## tetragonal Ag2CuTaTe4 (P-42m), external pressure of 1.5 GPa
r²SCAN results
min. optical phonon freq. at Γ (imag. as negative): 37.80 1/cm
relative permittivity ε_r (electronic contribution, averaged over directions): 7.567
long-wavelength index of refraction (isotropic average): 2.751

## CdHg3Te4 (P-4m2)
PBEsol results
min. optical phonon freq. at Γ (imag. as negative): 19.82 1/cm

## RuP4 (P21/c), on the lattice of CdP4
LDA results
min. optical phonon freq. at Γ (imag. as negative): -125.6 1/cm

## tetragonal Mg2TiCd (P4/mmm)
MACE-MPA-0 (machine-learned potential) results
remark: not the ground state
min. optical phonon freq. at Γ (imag. as negative): 130.0 1/cm

## Fe2Pd (Fd-3m)
PET-OMat-S (machine-learned potential) results
min. optical phonon freq. at Γ (imag. as negative): 103.2 1/cm

## rhombohedral MgSiS3 (R-3)
HSE06+D3 results
min. optical phonon freq. at Γ (imag. as negative): 161.7 1/cm

## SrO2 (Cmcm), -3% uniaxial strain along [100]
r²SCAN+D4 results
min. optical phonon freq. at Γ (imag. as negative): 74.00 1/cm
relative permittivity ε_r (electronic contribution, averaged over directions): 2.688
long-wavelength index of refraction (isotropic average): 1.639

## Pt2AuAl (P4/mmm)
MACE-MPA-0 (machine-learned potential) results
min. optical phonon freq. at Γ (imag. as negative): 68.31 1/cm

## tetragonal ZnZrNi2 (P4/mmm)
PBEsol results
min. optical phonon freq. at Γ (imag. as negative): 132.0 1/cm

## 3R-MoSe2 (R3m), +1.5% strain along [11-20], no Poisson relaxation
rev-vdW-DF2 results
min. optical phonon freq. at Γ (imag. as negative): 163.4 1/cm

## cubic TiNiCoAl (F-43m)
HSE06 results
remark: doubtful: a missing or small moment may come from starting with too little spin, or none
min. optical phonon freq. at Γ (imag. as negative): 143.7 1/cm

## monoclinic Ca2Ta2O7 (C2/m)
r²SCAN results
min. optical phonon freq. at Γ (imag. as negative): 69.53 1/cm
relative permittivity ε_r (electronic contribution, averaged over directions): 3.204
long-wavelength index of refraction (isotropic average): 1.790

## monoclinic BaAg2SnS2Se2 (C2)
HSE06 results
min. optical phonon freq. at Γ (imag. as negative): 37.39 1/cm

## Cu4SnSiS6 (Cm), -1.2% biaxial strain in the (001) plane
PET-OMat-S (machine-learned potential) results
min. optical phonon freq. at Γ (imag. as negative): 58.19 1/cm

## In2GaAlP4 (I-42m)
PBEsol results
min. optical phonon freq. at Γ (imag. as negative): 83.50 1/cm
orientation-averaged phonon thermal conductivity at 300 K: 36.22 W m⁻¹ K⁻¹
lattice thermal conductivity perpendicular to the c axis at 300 K: 37.94 W m⁻¹ K⁻¹
phonon thermal conductivity along the c-axis at 300 K: 32.76 W m⁻¹ K⁻¹
average lattice thermal conductivity of the isotopically pure crystal at 300 K: 36.61 W m⁻¹ K⁻¹

## CaLaNiCu (Amm2), -4.5% uniaxial strain along [001]
PET-OMAD-S (machine-learned potential) results
remark: doubtful: it relaxed to a cell whose proportions differ from the given one's by over 8%
min. optical phonon freq. at Γ (imag. as negative): 111.8 1/cm

## rhombohedral Mg2Ga3AlO8 (R3m), (0001) biaxial strain, ε = -2.25%
r²SCAN results
min. optical phonon freq. at Γ (imag. as negative): 125.0 1/cm
orientation-averaged phonon thermal conductivity at 300 K: 23.34 W m⁻¹ K⁻¹
lattice thermal conductivity perpendicular to the c axis at 300 K: 23.52 W m⁻¹ K⁻¹
phonon thermal conductivity along the c-axis at 300 K: 22.98 W m⁻¹ K⁻¹
average lattice thermal conductivity of the isotopically pure crystal at 300 K: 23.59 W m⁻¹ K⁻¹

## rhombohedral GaGeSb2 (R-3m)
optB88-vdW results
min. optical phonon freq. at Γ (imag. as negative): 79.05 1/cm

## Pb3O4 (Pbam), +3% uniaxial strain along [010]
PBEsol results
min. optical phonon freq. at Γ (imag. as negative): 29.33 1/cm
relative permittivity ε_r (electronic contribution, averaged over directions): 6.835
long-wavelength index of refraction (isotropic average): 2.615
lab value: unstrained Pb3O4 (P42/mbc): refractive index = 2.4 (pigment, visible light)

## monoclinic LiAl2S3I (Cm)
r²SCAN results
min. optical phonon freq. at Γ (imag. as negative): 43.13 1/cm
relative permittivity ε_r (electronic contribution, averaged over directions): 4.094
long-wavelength index of refraction (isotropic average): 2.023

## trigonal SrBi2O6 (P-31m), external pressure of 3 GPa
r²SCAN results
min. optical phonon freq. at Γ (imag. as negative): 80.74 1/cm
relative permittivity ε_r (electronic contribution, averaged over directions): 4.075
long-wavelength index of refraction (isotropic average): 2.019
birefringence (n_e − n_o): -0.301

## Ca2AlSbO6 (C2/m)
PBEsol results
min. optical phonon freq. at Γ (imag. as negative): 83.00 1/cm
relative permittivity ε_r (electronic contribution, averaged over directions): 3.981
long-wavelength index of refraction (isotropic average): 1.995

## monoclinic Ba2LaTaO6 (C2/m)
PBEsol results
min. optical phonon freq. at Γ (imag. as negative): 65.47 1/cm

## hexagonal CuAgBi (P63mc)
PET-OMAD-S (machine-learned potential) results
remark: doubtful: it relaxed to a cell whose proportions differ from the given one's by over 8%
min. optical phonon freq. at Γ (imag. as negative): 31.49 1/cm